[GGA-PBEsol] O_N in the TiN(001)–m-HfO2(010)–TiN(001) capacitor stack, 4.2 Å into the electrode, measured from interface 2, bonded to 6×Ti, 9.4×10¹³/cm² (remark: one site in one model; only its sign was checked against measurements): shift of the electron barrier (positive if the effective work function rises) = 0.00 eV